InGa2N2As (P3m1), neutral Ga vacancy (next to 4 N), 48-atom cell, from the pure elements | rMS-RPBEl (remark: doubtful: it includes the strain energy of another functional's geometry) | formation energy: 3.1 eV
francium platinum chloride Fr2PtCl6 (Fm-3m), sulfur-on-chlorine substitution (S_Cl), 1 in 24 | PBEsol (remark: doubtful: the cell isn't fully relaxed) | substitution energy: 2.3 eV
BaIrO4 (C2/c) | PBEsol | net magnetic moment: 0.2 μB/atom
In5N4P (Cm) | r²SCAN | density of states within about 0.4 eV of the Fermi level: 0.070 states/eV per atom
Sc-Hf-Sn compound ScHfSn, (100) film, about 8 Å thick ({110} on the underlying tetragonal axes) | r²SCAN | work function: 3.8 eV
barium platinum silicide BaPt4Si4, (100) film, about 13 Å thick (on the ordered crystal's own axes), with Pd for the outermost Pt | PBEsol | theoretical band gap: 0.0 eV
MgZnO2 (Pna21), (100) surface, 11.3 Å film | PBEsol | surface energy: 1.2 J/m2
ruthenium germanide Ru2Ge3 (P-4c2) | HSE06 | theoretical widest gap near the Fermi level: 0.779 eV | theoretical gap between filled and empty levels: 0.779 eV; vs experiment: band gap = 0.34 eV (tetragonal high-temperature phase, high-temperature phase, gap derived from resistivity, resistivity vs temperature)